{"formula": "Ag1 Ca1", "sg": "Cmcm, No. 63", "xc": "PBEsol + Boltzmann transport", "remark": "the same calculation in r2SCAN missed its lab check", "phonon-limited electrical resistivity along a at 373 K [micro-ohm cm]": 17.7, "ρ_b(373 K), phonon-limited [micro-ohm cm]": 16.0, "ρ_c(373 K), phonon-limited [micro-ohm cm]": 8.50, "average electrical resistivity over crystal directions at 373 K, phonon scattering only [micro-ohm cm]": 12.7}
{"formula": "Mg1 Ru2 Sc3", "sg": "P4/mmm, No. 123", "xc": "RPBE + Boltzmann transport", "remark": "the same calculation in r2SCAN missed its lab check", "phonon-limited electrical resistivity along a at 373 K [micro-ohm cm]": 18.2, "ρ_c(373 K), phonon-limited [micro-ohm cm]": 13.5, "average electrical resistivity over crystal directions at 373 K, phonon scattering only [micro-ohm cm]": 16.3}
{"formula": "D019 Al3Y", "sg": "P63/mmc", "xc": "r2SCAN + spin-orbit coupling + Boltzmann transport", "remark": "the same calculation in r2SCAN missed its lab check", "phonon-limited electrical resistivity along a at 373 K [micro-ohm cm]": 30.1, "ρ_c(373 K), phonon-limited [micro-ohm cm]": 12.2, "average electrical resistivity over crystal directions at 373 K, phonon scattering only [micro-ohm cm]": 20.2}
{"formula": "Lu1 Si1", "sg": "Cmcm, No. 63", "xc": "r2SCAN + spin-orbit coupling + Boltzmann transport", "remark": "the same calculation in r2SCAN missed its lab check", "phonon-limited electrical resistivity along a at 373 K [micro-ohm cm]": 67.3, "ρ_b(373 K), phonon-limited [micro-ohm cm]": 40.8, "ρ_c(373 K), phonon-limited [micro-ohm cm]": 12.3, "average electrical resistivity over crystal directions at 373 K, phonon scattering only [micro-ohm cm]": 24.8}
{"formula": "D022 TaNi3", "sg": "I4/mmm, No. 139", "xc": "RPBE + Boltzmann transport", "remark": "the same calculation in r2SCAN missed its lab check", "phonon-limited electrical resistivity along a at 373 K [micro-ohm cm]": 12.2, "ρ_c(373 K), phonon-limited [micro-ohm cm]": 17.3, "average electrical resistivity over crystal directions at 373 K, phonon scattering only [micro-ohm cm]": 13.5}
{"formula": "SrCu2Si2", "sg": "I4/mmm", "xc": "PBEsol + Boltzmann transport", "remark": "the same calculation in r2SCAN missed its lab check", "phonon-limited electrical resistivity along a at 373 K [micro-ohm cm]": 14.5, "ρ_c(373 K), phonon-limited [micro-ohm cm]": 9.45, "average electrical resistivity over crystal directions at 373 K, phonon scattering only [micro-ohm cm]": 12.3}
{"formula": "D022 Al3Nb", "sg": "I4/mmm", "case": "D022 structure", "xc": "RPBE + Boltzmann transport", "remark": "the same calculation in r2SCAN missed its lab check", "phonon-limited electrical resistivity along a at 373 K [micro-ohm cm]": 36.0, "ρ_c(373 K), phonon-limited [micro-ohm cm]": 26.8, "average electrical resistivity over crystal directions at 373 K, phonon scattering only [micro-ohm cm]": 32.3}
{"formula": "C14 Cu2Cd", "xc": "RPBE + Boltzmann transport", "remark": "the same calculation in r2SCAN missed its lab check", "phonon-limited electrical resistivity along a at 373 K [micro-ohm cm]": 8.71, "ρ_c(373 K), phonon-limited [micro-ohm cm]": 10.5, "average electrical resistivity over crystal directions at 373 K, phonon scattering only [micro-ohm cm]": 9.23}
{"formula": "AuCd-type MoPt", "xc": "r2SCAN + spin-orbit coupling + Boltzmann transport", "remark": "the same calculation in r2SCAN missed its lab check", "phonon-limited electrical resistivity along a at 373 K [micro-ohm cm]": 23.4, "ρ_b(373 K), phonon-limited [micro-ohm cm]": 19.8, "ρ_c(373 K), phonon-limited [micro-ohm cm]": 50.1, "average electrical resistivity over crystal directions at 373 K, phonon scattering only [micro-ohm cm]": 26.5}
{"formula": "CaAg2Ge2", "sg": "I4/mmm", "xc": "r2SCAN + Boltzmann transport", "remark": "this method missed its lab check", "phonon-limited electrical resistivity along a at 373 K [micro-ohm cm]": 18.0, "ρ_c(373 K), phonon-limited [micro-ohm cm]": 10.6, "average electrical resistivity over crystal directions at 373 K, phonon scattering only [micro-ohm cm]": 14.6}
{"formula": "Ir1 Li1", "sg": "P-6m2, No. 187", "xc": "RPBE + Boltzmann transport", "remark": "the same calculation in r2SCAN missed its lab check", "phonon-limited electrical resistivity along a at 373 K [micro-ohm cm]": 8.71, "ρ_c(373 K), phonon-limited [micro-ohm cm]": 2120, "average electrical resistivity over crystal directions at 373 K, phonon scattering only [micro-ohm cm]": 13.0}
{"formula": "B4 Ti3", "sg": "Immm, No. 71", "xc": "r2SCAN + Boltzmann transport", "remark": "this method missed its lab check", "phonon-limited electrical resistivity along a at 373 K [micro-ohm cm]": 11.7, "ρ_b(373 K), phonon-limited [micro-ohm cm]": 23.8, "ρ_c(373 K), phonon-limited [micro-ohm cm]": 26.4, "average electrical resistivity over crystal directions at 373 K, phonon scattering only [micro-ohm cm]": 18.1}
{"formula": "CrB-type ScSi", "xc": "PBEsol + Boltzmann transport", "remark": "the same calculation in r2SCAN missed its lab check", "phonon-limited electrical resistivity along a at 373 K [micro-ohm cm]": 58.4, "ρ_b(373 K), phonon-limited [micro-ohm cm]": 37.4, "ρ_c(373 K), phonon-limited [micro-ohm cm]": 11.1, "average electrical resistivity over crystal directions at 373 K, phonon scattering only [micro-ohm cm]": 22.5}
{"formula": "Pt5AgSi", "sg": "P4/mmm", "xc": "r2SCAN + Boltzmann transport", "remark": "this method missed its lab check", "phonon-limited electrical resistivity along a at 373 K [micro-ohm cm]": 16.0, "ρ_c(373 K), phonon-limited [micro-ohm cm]": 19.1, "average electrical resistivity over crystal directions at 373 K, phonon scattering only [micro-ohm cm]": 16.9}
{"formula": "NiAs-type IrSn", "xc": "RPBE + Boltzmann transport", "remark": "the same calculation in r2SCAN missed its lab check", "phonon-limited electrical resistivity along a at 373 K [micro-ohm cm]": 10.9, "ρ_c(373 K), phonon-limited [micro-ohm cm]": 23.7, "average electrical resistivity over crystal directions at 373 K, phonon scattering only [micro-ohm cm]": 13.3}
{"formula": "Be1 Pd2", "sg": "I4/mmm, No. 139", "xc": "r2SCAN + Boltzmann transport", "remark": "this method missed its lab check", "phonon-limited electrical resistivity along a at 373 K [micro-ohm cm]": 3.82, "ρ_c(373 K), phonon-limited [micro-ohm cm]": 6.25, "average electrical resistivity over crystal directions at 373 K, phonon scattering only [micro-ohm cm]": 4.39}